crystal  space group  case  theory  remark  result
La3Cu4Al4  I-43m  -  TM  doubtful: it includes the strain energy of another functional's geometry  E_f -0.29 eV per atom
Hf2TaS5Te  P1  -  r²SCAN+D3(BJ)  doubtful: the cell's symmetry or starting geometry may have kept it from a lower structure  DOS within ~0.4 eV of EF 0.328 states/eV per atom
Sr4CaZn  P4/mmm  -  DFT (PBEsol)  -  bulk modulus 17 GPa
Pd2AuZn  P4/mmm  neutral palladium-on-zinc antisite (PdZn), 32-atom cell  r²SCAN+SOC  -  DOS within ~0.4 eV of EF 0.312 states/eV per atom